Computed values

Ge-substituted diamond (Fd-3m, Ge/(Ge+C) = 1.56%, Ge content 2.8×10²¹ cm⁻³), periodic arrangement of neutral dopant atoms, cell size and shape as in the undoped r2SCAN bulk / r²SCAN (remark: not checked against measurements) / calculated band gap change due to dopant-induced lattice strain alone -0.072 eV
titanium-doped silicon (Fd-3m) with a substitutional dopant concentration of 7.7×10²⁰ cm⁻³ (1.56 at.%), periodic arrangement of neutral dopant atoms, cell size and shape as in the undoped r2SCAN bulk / r²SCAN (remark: not checked against measurements) / calculated band gap change due to dopant-induced lattice strain alone 0.013 eV